{"formula": "HfSe2S", "sg": "P21/m", "case": "temperature: 300", "xc": "Boltzmann equation in PET-MAD, on a structure that the potential relaxed and DFT didn't", "relative coherence contribution to the lattice thermal conductivity at 300 K (BTE, machine-learned potential) [%]": 4.42, "four-phonon scattering fraction for heat-carrying phonons at 300 K (BTE, MLIP) [%]": 20.2, "phonon mean free path at 50% cumulative lattice thermal conductivity at 300 K (BTE, machine-learning potential) [nm]": 12.4, "lattice contribution to the a-axis thermal conductivity at 300 K (MLFF + BTE) [W m-1 K-1]": 2.95, "κ_lat along the b axis at 300 K from the phonon Boltzmann equation with a machine-learned potential [W m-1 K-1]": 4.44, "κ_L,c(300 K) from MLIP + phonon BTE [W m-1 K-1]": 0.34}